Calculated properties

We ran rev-vdW-DF2//r²SCAN+rVV10 on the reaction SiMe2(NMe2)2 → SiMe2(NMe2)* + NMe2* (SiMe2(NMe2)2 = bis(dimethylamino)dimethylsilane) on a-Al₂O₃ with an OH site density of 7.2 sites/nm² (supercell area of 1.11 nm²) (remark: r2SCAN+rVV10 missed its lab check on barriers; one patch of a glass that a learned potential made; other bonds change too; the saddle covers only part of the step; the slab has a lower form) and found that its activation barrier relative to the adsorbed state is 1.74 eV and its transition-state energy referenced to the reactants at infinite separation is 0.48 eV.
We ran transition-state theory on CCSD(T)//PBE0-D3(BJ) on the gas-phase reaction InCp + HF → InF + CpH (remark: not checked against measurements; the barrier from the reactants' complex may be much higher) and found that its log10(k′/s⁻¹), with k′ the pseudo-first-order rate constant at 100 Pa co-reactant and 200 °C is -0.5, its log10(k′/s⁻¹), with k′ the pseudo-first-order rate constant at 100 Pa co-reactant and 300 °C is 0.2 and its log10(k′/s⁻¹), with k′ the pseudo-first-order rate constant at 100 Pa co-reactant and 400 °C is 0.7.
We ran rev-vdW-DF2 on the reaction Co(tmeda)Cl2* + H* → Co(tmeda)Cl* + HCl* on Co/Si-terminated CoSi(100) (tmeda: tetramethylethylenediamine) (remark: this method puts whole depositions too far uphill) and found that its ΔE_rxn (species adsorbed separately) is 1.15 eV.
We ran r²SCAN+rVV10 on AsH3 adsorbed on bare Co(0001) (coverage 1.19 per nm², intact) (remark: at best metastable, as a reacted form is lower in r2SCAN+rVV10) and found that its distortion energy of the surface on adsorption is 0.04 eV, its ΔE_def of the adsorbate is 0.05 eV, its adsorbate-slab interaction energy, excluding deformation energies is -1.16 eV, its ΔEc,nl on adsorption (nonlocal dispersion term) is -0.25 eV, its zero-point vibrational energy difference upon adsorption is 0.06 eV and its highest normal-mode wavenumber of the adsorbate in the harmonic approximation is 2181 cm⁻¹.
We ran ωB97M-V/C-PCM//B3LYP-D4 with no outer waters on the aqueous ligand exchange [Ni(H₂O)₆]²⁺ + Cl⁻ → [NiCl(H₂O)₅]⁺ + H₂O (remark: the same calculation in ωB97M-V/SMD missed its lab check) and found that its log10 of the complex formation constant at 25 °C is 8.3.
When substitutional lithium on the indium site in cubic indium sesquioxide (ground-state structure at each charge state q) is calculated with DD-r²SCAN (remark: not checked against measurements), the lowest diagonal component of the elastic dipole tensor in its principal axes, for charge state -2 and a Fermi level at the valence band edge (positive if it swells the crystal) is -0.2 eV, the median eigenvalue of Pij for q = -2 and EF = Ev (positive = lattice expansion) is 0.7 eV and the maximum eigenvalue of the elastic dipole tensor Pij for q = -2 and EF = E_VBM (positive = expansive) is 1.3 eV.
We ran PBEsol on the (112̄4) twin interface in WC with the WC-type structure (remark: not checked against measurements; a lower structure may exist) and found that its interfacial work of separation is 5.85 J/m².
When Ta diffusion in bulk hcp Ru is calculated with RPBE (remark: the same calculation in r2SCAN missed its lab check), the Ta–V pair migration energy (Ru sites) is 2.18 eV.